SiMe2Cl2 adsorbed on Si(100)-(2×1), with one Cl on each dimer atom, molecular adsorption, coverage 0.85 nm⁻² by RPBE-D3//r2SCAN+rVV10 (remark: not checked against measurements) -> adsorbate binding energy E_b (more negative = stronger binding) -0.29 eV